Computed values

At the WC level, delta-Pd2Al3 (#164) shows a near-Fermi-level density of states (DOS, window half-width ≈ 0.2 eV) of 0.233 states/eV per atom.
According to GGA-PBEsol, SnPbSeTe (P4/mmm) (+1.5% uniaxial strain along [001]) has a mean transverse normal strain of -0.075 %.